DFT results

formula, symmetry, case, theory, remark, result, measured
SiGe3O8, C2, -, PBEsol, doubtful: it includes the strain energy of another functional's geometry, mixing energy relative to GeO2 and SiO2 in the P41212 structure 7.975 meV per atom, -
C15 ScNi2, -, "neutral antisite nickel on the scandium sublattice (Ni_Sc), simulation box of 24 atoms", PBEsol, -, N(E) within ~0.4 eV of EF 0.835 states/eV per atom, -
HgZnSe2, R3m, "(11-20)-oriented surface, 10.4 Å thick film", r2SCAN, -, electron affinity 4.52 eV, -
Ag3Cd, P63/mmc, "(0001) surface, 4.8 Å film", PBE, -, N(E) within ~0.2 eV of EF 0.362 states/eV per atom, -
δ-WN, P-6m2, "(11-20) surface, 8.5 Å film", LDA, -, workfunction 4.76 eV, WN (phase not stated): work function 5 eV
SnSi, I-4m2, -, RPBE, -, N(E) within ~0.2 eV of EF 0.408 states/eV per atom; average band velocity magnitude at EF 12.40 10⁵ m/s, -
W2Mo, Cmme, "(1 1 0)-oriented surface, 6.4 Å thick film", LDA, -, workfunction 4.60 eV, -
Ga2Al2NAs3, Cm, -, MACE-MPA-0 (machine-learned potential), -, E_f -0.43 eV per atom, -
TiSnF8, Cmmm, -, PBE+D3(BJ), -, compression modulus 48 GPa, -
TiMoSi4, F222, "(110) surface, 6.1 Å film", LDA, -, E_surf 2.78 J/m², -
BiSbTe3, P2/m, "two-dimensional crystal, 2 layers thick", HSE06@PBE, -, electron affinity 4.21 eV, -
NaBiTe2, R3m, "(11-20)-oriented surface, 7.9 Å thick film", r2SCAN, -, calculated lowest direct bandgap 1.254 eV, -
Li2Mg2AsP, P-4m2, -, PBEsol, doubtful, average ε∞ 7.445; long-wavelength index of refraction (isotropic average) 2.729, -
In5GaS6, -, "Ge substituting for In (site 2 of 3) in a sheet, 1 in 15", r2SCAN, doubtful, energy of substitution 2.03 eV, -
Zr3TiN2, Amm2, "(0 1 0)-oriented surface, 7.7 Å thick film", PBE, -, workfunction 3.35 eV, -
YLuSc2O6, R3, -, MACE-MPA-0 (machine-learned potential), -, single-crystal elastic constant C44 76.84 GPa; ν_VRH 0.291; vL (polycrystal) 6.720 km s⁻¹; transverse acoustic velocity vT in polycrystalline form 3.648 km s⁻¹; Debye temperature ΘD from the average sound velocity 514.1 K, -